DFT (r2SCAN) gives an O atom (bonded to 2 In and 1 Ga; 3.04 Å from the defect) at interstitial H (charge +1; as a hydroxyl; nearest metals In at 2.6 Å, Ga at 2.7 Å, Zn at 2.7 Å, Zn at 2.8 Å and Ga at 3.0 Å) in amorphous InGaZnO4 (a-InGaZnO4) (remark: such values missed their lab check; a learned potential made the glass; the sign means little, as η is near 1) a ¹⁷O C_Q of -3.69 MHz and an electric-field-gradient (EFG) asymmetry η of 0.94.